DFT results

Within rMGGAC, Ba2Ag4SnGe3 [P-4m2] is found to have a density of states within about 0.4 eV of the Fermi level of 0.487 states/eV per atom.
A neutral Vac_I center in trigonal I6NbV [P-31m] (24-atom cell) was studied in rVV10, where its density of states within about 0.4 eV of the Fermi level equals 0.689 states/eV per atom, its spin polarisation near the Fermi level equals -6.00 %, its net spin moment of the cell equals 4.961 μB and its largest spin moment on one atom equals 2.209 μB.
tetragonal Au2CuIn2Sn [P-4m2] was studied in optB86b-vdW, where its density of states within about 0.4 eV of the Fermi level equals 0.374 states/eV per atom.
A neutral B_Fe center (3-fold site) in orthorhombic B5Fe12Si [Immm] (36-atom cell) was studied in HSE06, where its density of states within about 0.4 eV of the Fermi level equals 0.281 states/eV per atom, its spin polarisation near the Fermi level equals -27.84 %, its net spin moment of the cell equals 60.33 μB and its largest spin moment on one atom equals 2.971 μB.
Within PBEsol, an Al_Ni center in cubic BiInNi [F-43m] (1 in 8) is found to have a density of states within about 0.4 eV of the Fermi level of 0.470 states/eV per atom.
A neutral V_Fe center in tetragonal Al8Fe4Tb [I4/mmm] (26-atom cell) was studied in PBEsol, where its density of states within about 0.4 eV of the Fermi level equals 1.066 states/eV per atom, its spin polarisation near the Fermi level equals -57.32 %, its net spin moment of the cell equals 20.05 μB and its largest spin moment on one atom equals 5.929 μB.
Within r²SCAN+rVV10, a neutral Fe_Co center in tetragonal CoFe6Si [P4/mmm] (32-atom cell) is found to have a density of states within about 0.4 eV of the Fermi level of 0.566 states/eV per atom, a spin polarisation near the Fermi level of -38.43 %, a net spin moment of the cell of 68.75 μB and a largest spin moment on one atom of 2.810 μB.
tetragonal GaPdY2 [P4/mmm] was studied in PBEsol, where its density of states within about 0.4 eV of the Fermi level equals 0.599 states/eV per atom.
Within SOGGA, an Ag_Mn center (next to 1 Fe, 1 Mn, 8 Ni and 2 Pt) in monoclinic Fe3Mn2Ni8Pt3 [Pm] (1 in 4) is found to have a density of states within about 0.4 eV of the Fermi level of 0.975 states/eV per atom, a spin polarisation near the Fermi level of -25.23 %, a net spin moment of the cell of 38.65 μB and a largest spin moment on one atom of 3.430 μB.
orthorhombic ordered Hf2In0.75Ga0.25C [Imm2] was studied in r2SCAN, where its density of states within about 0.4 eV of the Fermi level equals 0.261 states/eV per atom and its energy of mixing from Hf2GaC and Hf2InC in the P63/mmc structure equals 6.751 meV/atom.
Within SG4, a Ga_Zn center in tetragonal MoTa2Zn [P4/mmm] (1 in 8) is found to have a density of states within about 0.4 eV of the Fermi level of 0.482 states/eV per atom.
A B_C center (4-fold site) in rhombohedral Al2C5Si2Zr2 [R-3m] (1 in 15) was studied in r2SCAN, where its density of states within about 0.4 eV of the Fermi level equals 0.108 states/eV per atom.
Within r2SCAN, a two-dimensional crystal of S2SnTe2Zr is found to have a density of states within about 0.4 eV of the Fermi level of 0.182 states/eV per atom.
A neutral V_Cu center in rhombohedral copper disulphide (CuS2) [R-3m] (24-atom cell) was studied in PBEsol, where its density of states within about 0.4 eV of the Fermi level equals 0.406 states/eV per atom.
Within OFR2, Sr2Pt3AuSi4 [P-4m2] is found to have a density of states within about 0.4 eV of the Fermi level of 0.426 states/eV per atom.
Within r2SCAN, Y substituting for La in La2Ru2CGe2 [C2/m] (1 in 8) is found to have a density of states within about 0.4 eV of the Fermi level of 0.474 states/eV per atom.
Within r²SCAN+rVV10, a neutral V_Mg center (next to 10 Mg and 2 Si) in hexagonal Mg14SiZn [P-6m2] (32-atom cell) is found to have a density of states within about 0.4 eV of the Fermi level of 0.380 states/eV per atom.
A Zn_Sn center (site 3 of 3) in orthorhombic La2MgPt3Sn4 [C222] (1 in 12) was studied in HSE06, where its density of states within about 0.4 eV of the Fermi level equals 0.367 states/eV per atom.
A neutral Mo_Hf center in monoclinic CHf2Mo4N5 [C2] (36-atom cell) was studied in r2SCAN, where its density of states within about 0.4 eV of the Fermi level equals 0.345 states/eV per atom.
A15 BiNb3 was studied in LDA, where its density of states within about 0.4 eV of the Fermi level equals 0.700 states/eV per atom.
Within r2SCAN, a Re_Nb center in WC-type niobium mononitride (1 in 18) is found to have a density of states within about 0.4 eV of the Fermi level of 0.123 states/eV per atom.
Within PBEsol, Pd5AuCu2 [I4/mmm] is found to have a density of states within about 0.4 eV of the Fermi level of 0.913 states/eV per atom.
A Ge_Al center (next to 6 Al, 4 Co, 2 Ni and 2 Ru) in orthorhombic Al6Co3NiRu2 [Pmmm] (1 in 12) was studied in r2SCAN, where its density of states within about 0.4 eV of the Fermi level equals 0.368 states/eV per atom.
Within OFR2, a Zr_Ti center (site 1 of 3) in monoclinic HfN5Ti5 [C2/m] (10% Zr) is found to have a density of states within about 0.4 eV of the Fermi level of 0.466 states/eV per atom.
UFeC2 [P4/nmm] was studied in v2-sregTM, where its density of states within about 0.4 eV of the Fermi level equals 0.958 states/eV per atom.
Within r2SCAN, Sb substituting for Te (next to 1 Ag and 3 Ga) in AgGaTe2 [R3m] (1 in 14) is found to have a density of states within about 0.4 eV of the Fermi level of 0.208 states/eV per atom.
A Co_Cu center (4-fold site) in rhombohedral Cu3Mn3Se8 [R-3m] (1 in 6) was studied in optB86b-vdW (remark: doubtful), where its density of states within about 0.4 eV of the Fermi level equals 0.621 states/eV per atom, its spin polarisation near the Fermi level equals -5.61 %, its net spin moment of the cell equals 13.75 μB and its largest spin moment on one atom equals 2.597 μB.
monoclinic BaCa8Sr4 [C2/m] was studied in r²SCAN-L, where its density of states within about 0.4 eV of the Fermi level equals 1.264 states/eV per atom.
Within r²SCAN+SOC, a neutral V_Si center in orthorhombic NiSiZr [Pnma] (24-atom cell) is found to have a density of states within about 0.4 eV of the Fermi level of 0.549 states/eV per atom.
Within r2SCAN, a neutral V_Zn center in rhombohedral Ca2Si2SrZn2 [R-3m] (28-atom cell) is found to have a density of states within about 0.4 eV of the Fermi level of 0.461 states/eV per atom.
Within r²SCAN+SOC, a neutral Sb_i center in trigonal CaCu6Sb4 [P3] (33-atom cell) is found to have a density of states within about 0.4 eV of the Fermi level of 0.360 states/eV per atom.
Within HSE06, trigonal CSi9Sn2 [P3m1] is found to have a density of states within about 0.4 eV of the Fermi level of 0.125 states/eV per atom.